Computed values

PET-OMAD-S+D3(BJ) (machine-learned potential) predicts that cubic diamond (carbon) (-1% biaxial strain in the (001) plane) has a strain-induced change in total energy of 3.901 meV/atom and a direction-averaged in-plane stress σ_ip (positive for tension) of -11.32 GPa.
GFN1-xTB (tight binding) predicts that 6H-carborundum in P63mc (+1.6% uniaxial strain along [0001], other dimensions held) has a strain-induced change in total energy of 3.955 meV/atom and a uniaxial tensile stress (negative in compression) of 6.929 GPa.
Stillinger-Weber (force field) gives 2H-zinc monosulfide (-1% biaxial strain in the (11-20) plane) a strain-induced change in total energy of 1.313 meV/atom and a direction-averaged in-plane stress σ_ip (positive for tension) of -1.077 GPa.
WC predicts that cubic boron monophosphide (+3% biaxial strain in the (001) plane) has a strain-induced change in total energy of 23.55 meV/atom and a direction-averaged in-plane stress σ_ip (positive for tension) of 10.19 GPa.
LDA gives boron nitride in P-6m2 (+3% biaxial strain in the (0001) plane) a strain-induced change in total energy of 50.83 meV/atom and a direction-averaged in-plane stress σ_ip (positive for tension) of 30.25 GPa.
PET-OMAD-S (machine-learned potential) predicts that AlBN2 in R3m (-1% uniaxial strain along [0001]) has a strain-induced change in total energy of 1.643 meV/atom and a uniaxial tensile stress (negative in compression) of -6.283 GPa.
PBEsol predicts that alpha-lithium aluminium oxide in R-3m (+1.6% biaxial strain in the (11-20) plane, other dimensions held) has a strain-induced change in total energy of 4.446 meV/atom and a direction-averaged in-plane stress σ_ip (positive for tension) of 5.448 GPa.
PBEsol gives zincblende cadmium(II) telluride (+0.75% biaxial strain in the (111) plane) a strain-induced change in total energy of 0.747 meV/atom and a direction-averaged in-plane stress σ_ip (positive for tension) of 0.551 GPa.
PBEsol predicts that Ga2AlBN4 in P-42m (+2.25% biaxial strain in the (001) plane, other dimensions held) has a strain-induced change in total energy of 14.10 meV/atom and a direction-averaged in-plane stress σ_ip (positive for tension) of 10.62 GPa.
PBE+D3(BJ) predicts that AlBAs2 in P-4m2 (+0.5% uniaxial strain along [100]) has a strain-induced change in total energy of 0.228 meV/atom and a uniaxial tensile stress (negative in compression) of 0.818 GPa.
PBE predicts that alpha-quartz silicon(IV) oxide in P3121 (-2.4% biaxial strain in the (0001) plane) has a strain-induced change in total energy of 4.253 meV/atom and a direction-averaged in-plane stress σ_ip (positive for tension) of -2.285 GPa.